First-principles data

ZrO₂ (Pca2₁) doped with Si at 6.25% of the cation sublattice, unstressed, one Zr₃₀Si₂O₆₄ special quasi-random structure, single-domain, long axis labelled 1, positive 3 along the polarization relative to the fluorite parent phase by r2SCAN (remark: not checked against measurements; the polar phase is strongly distorted; uncertain, as one strain is very soft) => piezoelectric coefficient d33 -2.9 pm/V, piezoelectric coefficient d31 -6.5 pm/V, piezoelectric coefficient d32 -1.7 pm/V, piezoelectric coefficient d15 -19.7 pm/V, piezoelectric coefficient d24 11.1 pm/V
non-crystalline Ga-Zn oxide of metal composition Ga:Zn = 2:1, O atom (bonded to 2 Ga and 1 Zn; 2.19 Å from the defect) at an O vacancy holding one H (charge -1; as H on metal; the missing O was bonded to 2 Ga and 2 Zn; nearest metals Ga at 1.1 Å, Ga at 1.7 Å, Zn at 2.5 Å, Ga at 3.2 Å and Zn at 3.4 Å) by r2SCAN (remark: such values missed their lab check; a learned potential made the glass; metals trap two of the electrons, and in HSE06 such forms are almost never as stable as charge +1; includes a lasting rearrangement of the glass) => oxygen-17 quadrupolar coupling C_Q 4.96 MHz, asymmetry ηQ of the quadrupole coupling tensor 0.28
the gas-phase dissociative ionization e⁻ + W(CO)3(NH3) → W(CO)3 + NH3⁺ + 2 e⁻ by PBE0-D3(BJ)//ωB97X-D3(BJ) (remark: not checked against measurements) => thermochemical onset at 0 K 11.64 eV
the reaction CH3C(C)CHC(CH3)CHO* → CH3C(C)CC(CH3)CHO* + H* on Ru(10-11) by r2SCAN+rVV10//rev-vdW-DF2 (remark: the same calculation in rev-vdW-DF2 missed its lab check) => activation energy from the adsorbed reactant 0.68 eV
AlN(0001) with θ(NH₂) = 0.75 and θ(NH₃) = 0.25 per top-layer Al atom, reaction N-H* + MoO2(acac)2 → N-MoO(OH)(acac)2* (MoO2(acac)2 = bis(acetylacetonato)dioxomolybdenum), 1.00 nm² supercell by rev-vdW-DF2//r2SCAN+rVV10 (remark: r2SCAN+rVV10 missed its lab check on barriers; a higher saddle may lie on the way; crowded by its periodic images; other bonds change too; the polar slab has an unscreened field) => activation energy Ea referenced to the adsorbed state 1.29 eV, transition-state energy relative to the separated reactants 0.40 eV
a-SiO₂ with an OH site density of 4.1 sites/nm², reaction O-H* + Si3H8 → O-SiH(SiH3)2* + H2, 1.45 nm² supercell by r2SCAN+rVV10 (remark: one patch of a glass that a learned potential made; the slab has a lower form) => interatomic distance across the newly formed Si–O bond in the relaxed product 1.67 Å
gas-phase reaction ZrCl(NMe2)3 → ZrCl(NMe2)2 + NMe2 by a collision-limit estimate on CCSD(T)//PBE0-D3(BJ) (remark: not checked against measurements) => log₁₀ of the upper-bound high-pressure-limit rate coefficient in s⁻¹ at 200 °C -22.0, log₁₀ of the upper-bound high-pressure-limit rate coefficient in s⁻¹ at 300 °C -14.7, log₁₀ of the upper-bound high-pressure-limit rate coefficient in s⁻¹ at 400 °C -9.5
borosilicate glass (Si₃₀B₈O₇₂ model, Si:B = 15:4), reaction B-O + H2O → B-OH + H-O of one molecule with one B-O bond, for one 1.37 Å B–O bond chosen for a low-energy transition state, attacked B bonded to 3 O, leaving O bonded to 1 B and 1 Si with a bond angle of 124° by PBE0-D3(BJ) on r2SCAN+rVV10 geometries (remark: the glass is a bond-switching model) => calculated Eg (Γ point, unreacted cell without the molecule) 8.24 eV, calculated zone-centre energy gap of the cell before the neighbouring molecule reacts 7.83 eV, calculated supercell bandgap at the Γ point in the transition state 8.15 eV, calculated Eg(Γ) of the product cell 8.25 eV
bare Cu(111) surface, reaction [C2H5O]* + RuCp2 → C5H5* + [C2H5O]Ru(C5H5) (RuCp2 = bis(cyclopentadienyl)ruthenium) at a full inhibitor layer of ethanol (bound by EtOH → C2H5O* + ½ H2; 4.7 per nm²), 1.48 nm² supercell by r2SCAN+rVV10 (remark: not checked against measurements) => overall reaction energy, separated reactants to separated products 2.33 eV
F interstitial in amorphous In-Ga-Zn-O (In:Ga:Zn = 1:4:1), q = -1, Ga–F–Zn bridging fluoride, 1.96 Å to Ga and 2.11 Å to Zn by r2SCAN (remark: a learned potential made the glass) => largest harmonic vibrational wavenumber with only the defect atoms free to move 378 1/cm, net charge on that F (Bader partitioning) -0.80 e
bare TiSi₂(001) (C54 phase) vs OH-terminated amorphous SiO₂ (4.1 groups/nm²), initial uptake of Mo(CO)6 with no inhibitor, precursor pressure of 10 Pa by transition-state theory on r2SCAN+rVV10 (no better than guessing on published processes) (remark: this method missed its lab check on sticking probabilities; first steps on ideal surfaces, not a film's selectivity; one patch of a glass that a learned potential made; the slab has a lower form; this approach missed its lab check on selectivity; uptake on TiSi2(001) may be too high) => log10 of the uptake rate on TiSi₂(001) over that on SiO₂ at 150 °C 9.9, log10 of the uptake rate on TiSi₂(001) over that on SiO₂ at 250 °C 8.8, log10 of the uptake rate on TiSi₂(001) over that on SiO₂ at 350 °C 8.1
non-crystalline In-Zn oxide of metal composition In:Zn = 1:3, Zn atom (bonded to 3 O; to 4 O without the defect; 1.77 Å from the defect) at an O vacancy holding one H (charge -1; as H on metal; the missing O was bonded to 1 In and 3 Zn; nearest metals In at 1.4 Å, Zn at 1.8 Å, Zn at 2.1 Å, Zn at 2.7 Å and Zn at 3.3 Å) by r2SCAN (remark: such values missed their lab check; a learned potential made the glass; it may ionize in a larger cell; metals trap two of the electrons, and in HSE06 such forms are almost never as stable as charge +1; the sign means little, as η is near 1) => QCC C_Q for Zn-67 -15.2 MHz, asymmetry ηQ of the quadrupole coupling tensor 0.97
reaction Al(EtCp)Cl* → Al(EtCp)* + Cl* on Al/Co-terminated CoAl(110) by harmonic transition-state theory on RPBE//rev-vdW-DF2 (remark: the barrier may be too low, as DFT didn't follow the whole path) => log10 of the rate constant of the forward reaction in s⁻¹ at 200 °C -0.5, log10 of the rate constant of the forward reaction in s⁻¹ at 300 °C 1.8, log10 of the rate constant of the forward reaction in s⁻¹ at 400 °C 3.3, log10 of the site-normalized backward rate constant in s⁻¹ at unit coverages, 300 °C -0.9
gaseous LaOF, name: fluorooxolanthanum by r2SCAN-D4//ωB97X-D3(BJ) (remark: not checked against measurements; the ion may have a lower form) => EA_ad 0.77 eV, negative-ion vertical detachment energy 0.91 eV
free-standing ZrO₂ slab (parent phase: antipolar orthorhombic Pbca, orientation: (010), cation layers: 6), orientation given for a 10.1 × 5.3 × 5.1 Å bulk cell, each surface carrying 5 adsorbed H₂O per 51 Å² by PBEsol on r2SCAN+rVV10 geometries (remark: not checked against measurements) => total energy referenced to the bulk monoclinic (P21/c) crystal and isolated H₂O molecules at T = 0 K -40.3 meV per cation, total energy of the corresponding bulk phase relative to the bulk m-phase (P21/c) 41.0 meV per cation
the gas-phase ion-pair formation e⁻ + PFBr → PBr⁺ + F⁻ + e⁻ by r2SCAN-D4//ωB97X-D3(BJ) (remark: not checked against measurements) => thermochemical onset at 0 K 10.58 eV